DFT results

According to DFT (r2SCAN), Sc5Te3 (#193) (remark: without LO-TO splitting) has a highest phonon wavenumber at q = 0 (without LO–TO splitting) of 287 cm-1. According to r2SCAN with spin–orbit coupling, monoclinic As2Se3 (#14) has an intrinsic thermopower at 900 K with a scattering rate proportional to the density of states of 215 μV K⁻¹. At the r2SCAN with spin–orbit coupling level, n-type conduction in Ga2Te3 (#44) (remark: The undoped crystal's own electrons and holes change the coefficient by 10 μV/K or more up to 10¹⁸ per cm³ at 600 K and up to 10¹⁹ at 900 K, and the second set's often at heavier doping and lower temperature too. Those values hang on the gap, and on giving electrons and holes the same relaxation time. r2SCAN usually makes a gap too narrow. HSE06 gives these bands a gap of 0.92 eV) shows a S (900 K, doping 1e+18 cm⁻³) of -182 μV K⁻¹, a S (900 K, doping 1e+19 cm⁻³) of -349 μV K⁻¹, a S (900 K, doping 1e+20 cm⁻³) of -273 μV K⁻¹ and a S (900 K, doping 1e+21 cm⁻³) of -118 μV K⁻¹. According to DFT (r2SCAN), NiAs-type MnSb (P63/mmc) has an rms thermal displacement of Mn atoms parallel to c at 298 K of 0.087 Å, a root-mean-square displacement of manganese perpendicular to the c axis at 298 K of 0.099 Å, an rms thermal displacement of Sb atoms parallel to c at 298 K of 0.101 Å and a root-mean-square displacement of antimony perpendicular to the c axis at 298 K of 0.088 Å.